Calculated properties

Sc2HfZrSb2 (space group P-4m2) was studied in r2SCAN meta-GGA, where its formation energy with respect to competing phases equals 17 meV atom⁻¹ and its N(E_F) equals 0.86 per eV per atom.

(NO2)NO2Cl2F4 (space group Pm) was studied in r²SCAN+D4, where its formation energy with respect to competing phases equals 42 meV atom⁻¹.

Na3NbO4 (sodium orthoniobate) (space group P1) was studied in r2SCAN meta-GGA, where its formation energy with respect to competing phases equals 83 meV atom⁻¹.

Within r²SCAN+rVV10, ThTiBr8 (space group Cm) is found to have a formation energy with respect to competing phases of 90 meV atom⁻¹.

Within r²SCAN+rVV10, LiBF4 (lithium tetrafluoroborate) (space group I41/amd) is found to have a formation energy with respect to competing phases of 33 meV atom⁻¹.

AcH3 (space group P63/m) was studied in r2SCAN meta-GGA, where its formation energy with respect to competing phases equals 111 meV atom⁻¹.

PdH (space group P63/mmc) was studied in r2SCAN meta-GGA, where its formation energy with respect to competing phases equals 71 meV atom⁻¹ and its N(E_F) equals 0.25 per eV per atom.

La3NiN3 (space group P4/mmm) was studied in r2SCAN meta-GGA, where its formation energy with respect to competing phases equals 7 meV atom⁻¹ and its N(E_F) equals 0.27 per eV per atom.

CaSnS2 (space group I41/amd) was studied in r²SCAN+rVV10, where its formation energy with respect to competing phases equals 64 meV atom⁻¹.

Within r²SCAN+rVV10, KI2O5F (space group Pc) is found to have a formation energy with respect to competing phases of 26 meV atom⁻¹.

CsBrF (space group I4/mmm) was studied in r²SCAN+rVV10, where its formation energy with respect to competing phases equals -20 meV atom⁻¹.

Within r²SCAN+rVV10, Ti4Ag7Ga5 (space group P4/mmm) is found to have a formation energy with respect to competing phases of 30 meV atom⁻¹ and a N(E_F) of 0.44 per eV per atom.